DFT results

V(110) on top of Sr-terminated orthorhombic perovskite-type SrHfO$_3$(010)
functional: r2SCAN+rVV10
film–substrate separation: 2.39 Å

W(110) on top of Al$_2$O$_3$(01$\bar{1}$2) (corundum type)
functional: r2SCAN+rVV10
film–substrate separation: 1.98 Å

Mo(110) on top of TiO$_2$(110) (brookite type)
functional: r2SCAN+rVV10
film–substrate separation: 1.88 Å

Pt(111) on top of zircon-type ZrSiO$_4$(101)
functional: r2SCAN+rVV10
film–substrate separation: 2.34 Å